r2SCAN run on orthorhombic BiAg2AsSe4 (space group Imma) (remark: has imaginary modes) finished: lowest phonon frequency ω_min (imaginary shown as negative) = -118 cm-1
r2SCAN run on CaLa2Cu2O6 (space group I4/mmm) (remark: has imaginary modes) finished: lowest phonon frequency ω_min (imaginary shown as negative) = -70 cm-1, largest phonon frequency in the Brillouin zone = 691 cm-1, frequency of the uppermost LO branch as q → 0 = 691 cm-1
r2SCAN run on scheelite-type CsRuO4 (space group I41/a) (remark: has imaginary modes) finished: lowest phonon frequency ω_min (imaginary shown as negative) = -29 cm-1
r2SCAN run on Ti3SiN4 (space group Pm-3m) (remark: has imaginary modes) finished: lowest phonon frequency ω_min (imaginary shown as negative) = -435 cm-1, largest phonon frequency in the Brillouin zone = 627 cm-1
r2SCAN run on triclinic ReCaBa2O6 (space group P-1) (remark: has imaginary modes) finished: lowest phonon frequency ω_min (imaginary shown as negative) = -261 cm-1
r²SCAN+rVV10 run on orthorhombic SnAu2SrS4 (space group I222) (remark: has imaginary modes) finished: lowest phonon frequency ω_min (imaginary shown as negative) = -30 cm-1, largest phonon frequency in the Brillouin zone = 355 cm-1, frequency of the uppermost LO branch as q → 0 = 355 cm-1
r2SCAN run on K2BaMo2O8 (space group R-3m) (remark: has imaginary modes) finished: lowest phonon frequency ω_min (imaginary shown as negative) = -39 cm-1, largest phonon frequency in the Brillouin zone = 926 cm-1, frequency of the uppermost LO branch as q → 0 = 925 cm-1
r2SCAN run on orthorhombic NbCuO3 (space group Pnma) (remark: has imaginary modes) finished: lowest phonon frequency ω_min (imaginary shown as negative) = -100 cm-1, largest phonon frequency in the Brillouin zone = 800 cm-1